formula, system, functional, remark, ¹⁷O quadrupolar coupling constant C_Q [MHz]
amorphous InGaZnO4 of low density (4.75 g/cm³), "O atom (bonded to 1 In and 3 Zn at 1.87 to 2.24 Å), defect-free, quenched sample 3", r2SCAN with semicore states, such values missed their lab check; a learned potential made the glass, 3.95